Computed values

Calculations on a 5-atom Mo cluster on bare Ti-terminated TiN(111) (most stable structure located, not reacted with the substrate) with RPBE (remark: the same calculation in r2SCAN+rVV10 missed its lab check; the slab's magnetism may be an artefact) yield an energy per atom above the bulk-metal reference of 0.81 eV, a per-atom atomisation energy of the adsorbed cluster into gas-phase atoms, leaving the clean slab of 4.84 eV and an energy required to break up into separate 3- and 2-atom clusters on the surface of 0.86 eV. With rev-vdW-DF2, we obtain for Ir_2 supported on CH$_{3}$-passivated Si(111), every top-layer Si atom capped by a single CH$_{3}$ (most stable structure located, not reacted with the substrate) (remark: the same calculation in r2SCAN+rVV10 missed its lab check; rests on an intact structure that is metastable against reacting with the surface) an energy per atom above the bulk-metal reference of 4.93 eV and a per-atom atomisation energy of the adsorbed cluster into gas-phase atoms, leaving the clean slab of 2.78 eV. Calculations on Ru_6 adsorbed on F-covered α-cristobalite SiO$_{2}$(101) (4.9 F/nm²) (most stable structure located, not reacted with the substrate) with rev-vdW-DF2 (remark: the same calculation in r2SCAN+rVV10 missed its lab check; rests on an intact structure that is metastable against reacting with the surface) yield an energy per atom above the bulk-metal reference of 3.07 eV, a per-atom atomisation energy of the adsorbed cluster into gas-phase atoms, leaving the clean slab of 4.09 eV, an energy required to break up into separate 4- and 2-atom clusters on the surface of 6.59 eV and an energy required to break up into separate 3- and 3-atom clusters on the surface of 6.46 eV. Calculations on cluster of 4 Cu atoms on freestanding single-layer MoS$_{2}$ with one S vacancy per 16 top-layer S sites (most stable structure located, not reacted with the substrate) with r2SCAN+rVV10 (remark: this method missed its lab check) yield an energy per atom above the bulk-metal reference of 1.03 eV and a per-atom atomisation energy of the adsorbed cluster into gas-phase atoms, leaving the clean slab of 3.11 eV. Calculations on molybdenum cluster (n = 2) on a bare monoclinic-phase HfO$_{2}$(-111) substrate (most stable structure located, not reacted with the substrate) with r2SCAN+rVV10 (remark: this method missed its lab check) yield an energy per atom above the bulk-metal reference of 3.32 eV and a per-atom atomisation energy of the adsorbed cluster into gas-phase atoms, leaving the clean slab of 2.67 eV.